DFT results

cubic lithium arsenide (Pm-3n, No. 223) (cell parameters taken from Li3P) was studied in M06-HF, where its calculated band gap E_g equals 5.68 eV.
monoclinic Ba2SrIn2AsP3 (Cm, No. 8) was studied in HSE06, where its calculated band gap E_g equals 0.91 eV.
Within GW (G0W0@HSE06), tetragonal SnSi5 (I-4m2, No. 119) is found to have a calculated band gap E_g of 0.94 eV.
Within r²SCAN, NaBiF4 (I41/amd) (on the lattice of AgBiF4) is found to have a calculated band gap E_g of 5.17 eV.
Within WC, Ca5Se4Te (I4/m) is found to have a calculated band gap E_g of 1.81 eV.
monoclinic ordered In1.5Al0.5S3 (Cm, No. 8) (+3.6% [100]/[010] shear strain) was studied in DD-r2SCANH (remark: doubtful: the cells may differ in a second way, such as a distortion that only some of them made, so their differences needn't come from the stated change), where its calculated band gap E_g equals 1.97 eV.
orthorhombic V2Al (Cmcm, No. 63) was studied in r2SCAN-L, where its calculated band gap E_g equals 0.00 eV.
Within LAK, rock-salt titanium mononitride ((111) biaxial strain, ε = -1.2%) is found to have a calculated band gap E_g of 0.00 eV. Experimentally, unstrained TiN (rock-salt (B1), Fm-3m) has a band gap of 0 eV (a metal, no gap).
hexagonal LiSrP (P63/mmc, No. 194) (cell parameters taken from LiBaP) was studied in TPSS, where its calculated band gap E_g equals 1.13 eV.
Within SCAN+rVV10, rhombohedral Cd2Zn2S3Se (R3m, No. 160) is found to have a calculated band gap E_g of 1.56 eV.
Within mBEEF, trigonal TiZnB (P-3m1, No. 164) is found to have a calculated band gap E_g of 0.00 eV.
Within HSE06, orthorhombic ordered Mg0.6Zn0.2Cd0.2 (Imm2, No. 44) (P = 1.5 GPa) is found to have a calculated band gap E_g of 0.00 eV.